Simulation summary

Q: What does HSE06-D3(BJ)//r²SCAN+rVV10 give for the reaction Te (adatom) + As (top layer) → Te (top layer) + As (adatom) (incorporation of an adatom) on clean (110) face of InAs (cell cross-section 1.57 nm² parallel to the surface) (remark: not checked against measurements)?
A: The incorporation energy (negative if favourable) is 0.11 eV.

Task: estimate the RPBE//r²SCAN+rVV10 result for the reaction N (adatom) + Sb (top layer) → N (top layer) + Sb (adatom) (incorporation of an adatom) on clean (110) face of GaSb (cell cross-section 1.58 nm² parallel to the surface) (remark: not checked against measurements; includes a rearrangement of the surface).
Answer: incorporation energy (negative if favourable) -0.81 eV